Within LAK on r2SCAN geometries, an O atom (bonded to 2 Ga and 1 Zn; 3.97 Å from the defect) at an O vacancy (charge +2; the missing O was bonded to 2 In and 1 Ga; nearest metals In at 2.2 Å, Ga at 2.3 Å, In at 2.4 Å, In at 3.3 Å and Ga at 3.6 Å) in low-density a-InGaZnO₄ (ρ = 5.53 g/cm³) (remark: such values missed their lab check; a learned potential made the glass) is found to have a NQCC C_Q for ¹⁷O of 5.46 MHz.